Calculated properties

Within r2SCAN, Th$_2$BiN$_2$ (space group I4/mmm) (at p = 2 GPa) is found to have a volumetric strain of -2.627 %.

Y$_3$Pd$_4$ (space group R-3) (at p = 2 GPa) was studied in PBE, where its volumetric strain equals -2.055 %.

Within PBE, vanadium monoxide (space group I4/mmm) (at p = 8 GPa) is found to have a volumetric strain of -3.977 %.

Ta$_3$Re$_7$ (space group P3m1) (at p = 6 GPa) was studied in PBEsol, where its volumetric strain equals -1.817 %.

Within PBEsol, LaLuO3 (space group R-3c) (at 12 GPa) is found to have a volumetric strain of -7.112 %.

Within r2SCAN+rVV10, ZnCdPbO$_3$ (space group P4mm) (at p = 6 GPa) is found to have a volumetric strain of -11.30 %.

ZnGeNAs (space group P3m1) (at p = 5 GPa) was studied in PBE, where its volumetric strain equals -5.548 %.

Within PBEsol, Ag$_2$PdPbO$_4$ (space group I-4m2) (at p = 1.5 GPa) is found to have a volumetric strain of -1.619 %.